Computed values

compound	system	theory	remark	result
bilayer with PtS2 below and PtSSe above, AbC AcB stacking, PtSSe layered S-Pt-Se from the bottom	site letters run upward, cations lowercase and anions uppercase, layers constrained to equal in-plane lattice constants	rev-vdW-DF2	not checked against measurements; sensitive to the choice of valence shells	interlayer distance between facing atomic planes 2.738 angstrom
2-QL Al2Te3 film (α-In2Se3 prototype) with AcBbA–BcCaB stacking and a tetrahedral–tetrahedral interface	stacking written from the bottom layer up, anion sites capitalized	optB86b-vdW	not checked against measurements; sensitive to the choice of valence shells	interlayer distance between facing atomic planes 3.480 angstrom
bilayer of BiTeBr (Br-Bi-Te from the bottom) on BiTeBr (Te-Bi-Br from the bottom) in AbC AbC stacking	stacking written from the bottom layer up, anion sites capitalized	optB86b-vdW	not checked against measurements; sensitive to the choice of valence shells	interlayer distance between facing atomic planes 2.933 angstrom
rhombohedrally stacked bilayer WGe2N4 (AbBcBbA–BcCaCcB)	stacking written from the bottom layer up, anion sites capitalized	DFT-LDA	not checked against measurements	interlayer distance between facing atomic planes 2.846 angstrom; Δφ (electrostatic potential in vacuum, above minus below) 124.4 mV; interlayer shear mode frequency in the rigid-layer approximation 14.6 cm⁻¹; rigid-layer compressional mode frequency 22.2 cm⁻¹; difference in mean electrostatic potential at the atomic sites (upper layer minus lower) 121.9 mV